[r2SCAN+rVV10] P2TeO6F2 (space group P-3, no. 147): bulk modulus B = 25 GPa
[r2SCAN+U] NiSeO3 (nickel(II) selenite) (space group Pnma, no. 62): electron occupation of the 3d subshell per nickel atom = 8.2, mean energy of the filled nickel 3d states measured from the valence band edge = -3.01 eV, electron occupation of the 4p subshell per selenium atom = 2.1, mean energy of the filled selenium 4p states measured from the valence band edge = -5.19 eV, electron occupation of the 2p subshell per oxygen atom = 5.0, mean energy of the filled oxygen 2p states measured from the valence band edge = -3.36 eV
[r2SCAN] GaZn2Pd5Ca2 (space group P4/mbm, no. 127): principal EFG component Vzz at the Ca site = -1.63 ×10²¹ V/m², electric field gradient asymmetry η at the calcium nucleus = 0.94, magnitude of CQ(Ca) = 1.61 MHz, highest ν_NQR(Ca) = 0.313 MHz, principal EFG component Vzz at the Zn site = -4.33 ×10²¹ V/m², electric field gradient asymmetry η at the zinc nucleus = 0.14
[r2SCAN] ScZr2NiAg2Al3 (space group Amm2): Drude plasma energy ħΩ_p = 2.76 eV, rms electron group velocity at EF = 2.64 ×10⁵ m/s, ρλ = 19.1 ×10⁻¹⁶ Ω m², plasma frequency along the direction where it is lowest = 2.03 eV, highest plasma frequency ωp in any direction = 3.56 eV, ρ0λ along the best axis = 11.4 ×10⁻¹⁶ Ω m²
[r2SCAN+rVV10] PuAc2Rb3Se6 (space group C2/m, no. 12): effective mass of electrons = 26.00 m0
[r2SCAN+rVV10] C3H4EuN4O3 (space group P21/c, no. 14): conduction-band effective mass 3° off the bc-plane normal = 0.66 m0, electron effective mass at 3° from the c axis = 0.75 m0, electron effective mass along b = 1.1 m0
[r2SCAN+rVV10] CsKPtH2 (space group R3m): theoretical min. direct gap (incl. SOC) = 2.15 eV
[r2SCAN] Mg2PtAg (space group Fm-3m): Pt 5d projected DOS at the Fermi level (states/eV per Pt atom) = 0.19, Ag 4d projected DOS at the Fermi level (states/eV per Ag atom) = 0.032
[r2SCAN] NbLaPO (space group P4/nmm, no. 129): ε2 at 0.5 eV excluding the intraband (Drude) term = 7.4, ε2 at 0.75 eV excluding the intraband (Drude) term = 3.4, ε2 at 1 eV excluding the intraband (Drude) term = 5.8, ε2 at 1.25 eV excluding the intraband (Drude) term = 7.0, ε2 at 1.5 eV excluding the intraband (Drude) term = 6.1, ε2 at 2 eV excluding the intraband (Drude) term = 5.7
[HSE06] Na2LiIBr6 (space group P1): theoretical Eg^dir = 2.43 eV, theoretical band gap with SOC = 2.26 eV, theoretical min. direct gap (incl. SOC) = 2.30 eV
[r2SCAN] Ir2Mg3Ca2 (space group C2/m, no. 12): ε1 at 633 nm = -6.5, optical dielectric constant (imaginary part, 633 nm) = 14
[r2SCAN] Ti8IrSi2 (space group C2/m): ratio of absorption cross-section to particle volume for a small sphere suspended in water at wavelengths of 400 to 700 nm = 14 μm²/μm³, ratio of absorption cross-section to particle volume for a small sphere suspended in water at wavelengths of 700 to 1350 nm = 4.7 μm²/μm³